Crystal	Case	Theory	Remark	Zr 3d chemical shift with respect to ZrF₄ vapour (solid's binding energy from the Fermi level, vapour's from the vacuum level) [eV]
metal–insulator–metal stack of o-Hf₀.₅Zr₀.₅O₂ and two W(001) contacts, enriched in oxygen by 6.0 atoms per nm²	Zr atom (bonded to 7 O at 2.06 to 2.28 Å; bonded to the added O; 2.7 Å into the orthorhombic Hf0.5Zr0.5O2 from the electrode's outer plane that the polarization points towards) at interstitial O (1.9 Å into the orthorhombic Hf0.5Zr0.5O2 from the electrode's outer plane that the polarization points towards) in a stack	LAK ΔSCF on r2SCAN geometries	atoms' shifts narrowly missed their lab check; one small model of the interface; the stack has a lower, rebuilt form; includes a wider rearrangement of the stack; a final state screened by an electron from the metal, up to 1 eV under the poorly screened one; the oxide's binding energies are probably too high	-9.20